oxygen vacancy (V_O) in the vicinity of the Si4O5N2/Si(001) interface, 4.7 Å from interface 1 in a-Si4O5N2, coordinated by 2 Si by HSE06 (remark: one site in one model; the defect moves or rebonds away from this site; its rebonding leaves an atom further out short of a bond) => shortest Si-Si distance across the vacancy in charge state +1 4.60 angstrom